{"compound": "Ba₅Al₆ intermetallic", "space_group": "P6̄m2, no. 187", "system": "K_Ba center (5-fold site), 1 of 15 replaced", "method": "r2SCAN+D3(BJ)", "DOS within ~0.4 eV of EF [states/eV per atom]": 0.617}
{"compound": "V₇Fe₆ intermetallic", "space_group": "R3̄m, no. 166", "method": "GGA-PBEsol", "DOS within ~0.4 eV of EF [states/eV per atom]": 1.289, "near-EF spin polarization [%]": -6.22, "G_VRH [GPa]": 98.45, "modulus of elasticity (Hill average) [GPa]": 258.8, "elastic stiffness constant C11 [GPa]": 414.6, "elastic stiffness constant C12 [GPa]": 160.7}
{"compound": "titanium germanide (Ti₅Ge₃)", "space_group": "P6₃/mcm, no. 193", "system": "Y_Ti center (15-fold site), 1 of 20 replaced", "method": "r²SCAN", "DOS within ~0.4 eV of EF [states/eV per atom]": 0.671}
{"compound": "AlB2-type zirconium diboride", "space_group": "P6/mmm, no. 191", "system": "Cu_Zr center, with 25% copper", "method": "GGA-PBEsol", "DOS within ~0.4 eV of EF [states/eV per atom]": 0.250}
{"compound": "Cu3Sn", "space_group": "P63/mmc", "system": "Ni substituting for Sn, 1 in 6", "method": "HSE", "DOS within ~0.4 eV of EF [states/eV per atom]": 0.248}
{"compound": "Ti₆TaIn₅ intermetallic", "space_group": "Cmmm, no. 65", "system": "Sn_In center (site 1 of 3), with 10% tin", "method": "GGA-PBEsol", "DOS within ~0.4 eV of EF [states/eV per atom]": 0.942}
{"compound": "strontium gold germanide (SrAu₃Ge)", "space_group": "C2/m, no. 12", "method": "AM05", "remark": "doubtful: the average over energy may be far from the value at the Fermi level itself, and can even change the other way", "DOS within ~0.4 eV of EF [states/eV per atom]": 0.371}
{"compound": "HfIrPtNi intermetallic", "space_group": "Pmmm, no. 47", "system": "Au_Pt center, 1 of 8 replaced", "method": "GGA-PBEsol", "DOS within ~0.4 eV of EF [states/eV per atom]": 0.637, "total magnetic moment per cell [μB]": 0.000, "largest atomic spin magnetic moment [μB]": 0.000}
{"compound": "Zr₁₁ScNb₂Rh₁₀ intermetallic", "space_group": "Cm, no. 8", "method": "r²SCAN", "DOS within ~0.4 eV of EF [states/eV per atom]": 0.691}
{"compound": "Ba3In3Ga2", "space_group": "P63/mmc", "system": "neutral N interstitial, 32-atom cell", "method": "HSE", "DOS within ~0.4 eV of EF [states/eV per atom]": 0.384}
{"compound": "TiFe6Sn6", "space_group": "P6/mmm", "system": "neutral Fe vacancy, 39-atom cell", "method": "GGA-PBEsol", "remark": "not the ground state", "DOS within ~0.4 eV of EF [states/eV per atom]": 0.844, "near-EF spin polarization [%]": -22.23, "total magnetic moment per cell [μB]": 36.54, "largest atomic spin magnetic moment [μB]": 2.334}
{"compound": "AuInSb", "space_group": "F-43m", "method": "optB88-vdW", "DOS within ~0.4 eV of EF [states/eV per atom]": 0.538}